Crystal  Symmetry  Theory  Result
tetragonal Pd15AuBi4  P4/mmm  r2SCAN  Bader volume averaged over Pd sites 16.4 Å^3; Bader volume averaged over Au sites 17.9 Å^3; Bader volume averaged over Bi sites 18.6 Å^3
orthorhombic PdUSe3  Pnma  r2SCAN  elastic tensor component C44 31.1 GPa; elastic tensor component C55 38.7 GPa; elastic tensor component C66 31.4 GPa
cubic Cs2TlInF6  Fm-3m  HSE06  theoretical direct gap E_g^dir 5.84 eV; theoretical band gap with SOC 5.19 eV; theoretical lowest direct energy gap with spin–orbit effects 5.70 eV
orthorhombic MgGa14Sn  Amm2  r2SCAN  occupation n_4s per Ga atom 1.2; normalized first moment of the occupied Ga 4s projected density of states about E_F -5.69 eV; occupation n_4p per Ga atom 1.9; normalized first moment of the occupied Ga 4p projected density of states about E_F -4.00 eV; occupation n_5s per Sn atom 1.3; normalized first moment of the occupied Sn 5s projected density of states about E_F -6.94 eV
tetragonal EuGaN  P4/nmm  r2SCAN  heat of formation -0.93 eV atom⁻¹
tetragonal LiLa2AgO2S2  P-4m2  r2SCAN  average Bader charge of Li 0.88 e; average Bader charge of Ag 0.18 e; average Bader charge of La 2.07 e; average Bader charge of O -1.34 e; average Bader charge of S -1.26 e
monoclinic Ca3MgAg3  C2/m  r2SCAN  Fermi-level DOS projected onto Ca 3d orbitals (per eV per Ca atom) 0.50; Fermi-level DOS projected onto Ag 4d orbitals (per eV per Ag atom) 0.025
MoCoZn  I4mm  r2SCAN  occupation n_4d per Mo atom 5.5; normalized first moment of the occupied Mo 4d projected density of states about E_F -2.60 eV; occupation n_3d per Co atom 7.8; normalized first moment of the occupied Co 3d projected density of states about E_F -2.62 eV; occupation n_3d per Zn atom 9.9; normalized first moment of the occupied Zn 3d projected density of states about E_F -7.39 eV
Pd8Cu2S  Immm  HSE06  theoretical electronic band gap 0.00 eV
orthorhombic SrZrBi3  Pbcm  r2SCAN+rVV10  occupation n_4d per Zr atom 3.1; normalized first moment of the occupied Zr 4d projected density of states about E_F -1.83 eV; occupation n_6s per Bi atom 1.8; normalized first moment of the occupied Bi 6s projected density of states about E_F -10.66 eV; occupation n_6p per Bi atom 3.7; normalized first moment of the occupied Bi 6p projected density of states about E_F -2.17 eV
AuInS2  R-3m  HSE06  theoretical electronic band gap 1.82 eV
Ca3Ir2Ga3  Pnma  r2SCAN  shear elastic modulus 26.4 GPa; E-modulus 70.7 GPa; Poisson's ratio σ 0.34; density 6.82 g/cm^3; K 71.6 GPa; universal anisotropy factor A_U 0.22
monoclinic KLaCdO3  P2_1/m  r2SCAN  m_e* along b 0.44 m_0; CB effective mass m_e* at 7° from the a* direction 0.50 m_0; effective mass m_n* for electrons 7° away from the c axis 0.62 m_0
tetragonal V3S2  I4/mmm  r2SCAN+rVV10  imaginary dielectric function ε_2 (interband only) at 3 eV 13; imaginary dielectric function ε_2 (interband only) at 5 eV 8.7
tetragonal Ca2NiIn8  P4/mmm  r2SCAN  elastic tensor component C11 91.4 GPa; elastic tensor component C12 32.4 GPa; elastic tensor component C13 33.4 GPa; elastic tensor component C33 85.1 GPa; elastic tensor component C44 25.6 GPa; elastic tensor component C66 30.4 GPa
rhombohedral BaHf(BO3)2  R-3c  r2SCAN  electric field gradient V_zz at O -5.61 ×10²¹ V/m²; quadrupole asymmetry parameter for oxygen 0.93; magnitude of the O quadrupole coupling constant 3.47 MHz; position of the highest-frequency peak in the oxygen NQR spectrum 0.929 MHz